Calculated properties

RuMoVTa [P4mm, #99], +1% biaxial strain in the (100) plane by HSE => lowest zone-centre optic mode frequency (negative when imaginary) 130.5 cm-1
Ga2AlPAs2 [Imm2] by PET-OMAD-S (machine-learned potential) => lowest zone-centre optic mode frequency (negative when imaginary) 67.59 cm-1, orientation-averaged phonon thermal conductivity at 300 K 23.43 W/mK, mean phonon thermal conductivity κph at 300 K, excluding phonon-isotope scattering 23.77 W/mK
AlSc2YN4 [R-3m, #166], +1.6% biaxial strain in the (10-10) plane by PET-OMat-S (machine-learned potential) => lowest zone-centre optic mode frequency (negative when imaginary) 108.3 cm-1
TiZr2S3H3Cl3 [Cm, #8] by r²SCAN+D3(BJ)-ATM => lowest zone-centre optic mode frequency (negative when imaginary) 139.2 cm-1, mean high-frequency relative permittivity 7.037, static refractive index n(0) averaged over directions 2.653
BiLi4RbCsSb [Pmm2, #25], at 2 GPa by GGA-PBEsol => lowest zone-centre optic mode frequency (negative when imaginary) 42.99 cm-1
PbAu [P2_1/m, #11] by r²SCAN => lowest zone-centre optic mode frequency (negative when imaginary) 23.59 cm-1
Al3InNSb3 [R3m, #160] by SevenNet-0 (machine-learned potential) => lowest zone-centre optic mode frequency (negative when imaginary) 25.73 cm-1
NbScC2 [R-3m, #166] by GGA-PBEsol => lowest zone-centre optic mode frequency (negative when imaginary) 209.1 cm-1, phonon-limited basal-plane resistivity at 300 K 20.47 μΩ-cm, phonon-limited electrical resistivity ρc at 300 K 20.56 μΩ-cm, λ 0.230, electron MFP at 300 K 14.39 nm
Nb2MoS6 [R-3, #148] by rVV10 => lowest zone-centre optic mode frequency (negative when imaginary) -100.7 cm-1
InCu6Mg [P-6m2, #187] by PET-OMAD-S (machine-learned potential) => lowest zone-centre optic mode frequency (negative when imaginary) 77.11 cm-1
NbLa2KO6 [C2/m, #12] by GGA-PBEsol => lowest zone-centre optic mode frequency (negative when imaginary) 93.49 cm-1
Y3Cu3SiGe2 [P-62m] by GGA-PBEsol => lowest zone-centre optic mode frequency (negative when imaginary) 103.5 cm-1
AgRhMg4 [P4/mmm, #123] by PET-OMAD-S (machine-learned potential) => lowest zone-centre optic mode frequency (negative when imaginary) 62.81 cm-1
SnCaNa2Br6 [R3, #146] by GGA-PBEsol => lowest zone-centre optic mode frequency (negative when imaginary) 44.47 cm-1, mean high-frequency relative permittivity 3.765, static refractive index n(0) averaged over directions 1.940, signed birefringence (nε − nω) 0.006
RuPt2 [Immm] by HSE => lowest zone-centre optic mode frequency (negative when imaginary) 103.7 cm-1
Sc3HfZr2Ni6 [C2/m], +2% biaxial strain in the (001) plane, other dimensions held by PET-MAD-S 1.6 (machine-learned potential) => lowest zone-centre optic mode frequency (negative when imaginary) -36.78 cm-1
Mo2CGe [R3m] by SevenNet-0 (machine-learned potential) => lowest zone-centre optic mode frequency (negative when imaginary) 97.55 cm-1
Ni5Ag [Cmmm], on the lattice of Ni5In by r²SCAN => lowest zone-centre optic mode frequency (negative when imaginary) 125.1 cm-1
Al2InNAs2 [Imm2, #44], -0.75% biaxial strain in the (100) plane by HSE => lowest zone-centre optic mode frequency (negative when imaginary) 104.7 cm-1
AlZnAgSc [F-43m, #216], +3% biaxial strain in the (001) plane, other dimensions held by HSE => lowest zone-centre optic mode frequency (negative when imaginary) 106.2 cm-1
BaAs2Sb [C2/m] by GGA-PBEsol => lowest zone-centre optic mode frequency (negative when imaginary) 28.81 cm-1
GaAl3InCuO8 [R3m, #160] by PET-MAD-S 1.6 (machine-learned potential) => lowest zone-centre optic mode frequency (negative when imaginary) 68.17 cm-1
c-BN, +4.5% shear strain between [110] and [001] by r²SCAN => lowest zone-centre optic mode frequency (negative when imaginary) 973.7 cm-1
Sr2IrCuN2 [Pmmm] by r²SCAN (remark: doubtful) => lowest zone-centre optic mode frequency (negative when imaginary) 70.86 cm-1